Computed values

1. Zr5Pb3P (P63/mcm): r2SCAN average QTAIM atomic volume of Zr 16.8 Å^3, average QTAIM atomic volume of Pb 30.7 Å^3, average QTAIM atomic volume of P 21.1 Å^3
2. Hf4PtN2 (Cmcm): r2SCAN average QTAIM atomic volume of Hf 13.6 Å^3, average QTAIM atomic volume of Pt 26.7 Å^3, average QTAIM atomic volume of N 12.7 Å^3